Formula, Symmetry, observed, Theory, Remark, Calculated VBM–CBM gap [eV]
NaLi2MnH6, "R3, no. 146", -, DFT-HSE06, -, 2.6
hexagonal FeInO3, -, -, GW (G0W0@r2SCAN), -, 2.5
CsRb2TlCl6, "R-3, no. 148", -, r2SCAN+rVV10, -, 3.1
K4Y3BiO8, "R-3m, no. 166", -, DFT-HSE06, -, 4.0
La2TiIr3P4, P-4m2, -, DFT-r2SCAN, -, 0.0
ThP2N4, "C2, no. 5", -, DFT-HSE06, -, 3.0
CrAmS3, "Pnma, no. 62", -, DFT-r2SCAN, -, 0.0
Cs3MnH5, "I4/mcm, no. 140", -, DFT-HSE06, -, 3.4
Zr3CuS, "Cmcm, no. 63", -, DFT-r2SCAN, -, 0.0
CsSmCdSe3, "Cmcm, no. 63", "band gap 2.45 eV (single crystal, (001) face)", DFT-HSE06, 4f levels left out, 3.0
InTe2, "C2/m, no. 12", -, r2SCAN+rVV10, -, 0.0
C4H4O4Br2, "C2/c, no. 15", -, r2SCAN+rVV10, -, 4.0
Sr2Fe(PO4)3, C2/c, -, DFT-HSE06, -, 2.0
Nb2SbO6, "C2/c, no. 15", -, DFT-HSE06, -, 0.0
Ba2Pd6AuBi, R-3, -, DFT-HSE06, -, 0.0
La8MgCo2, "C2/m, no. 12", -, DFT-r2SCAN, -, 0.0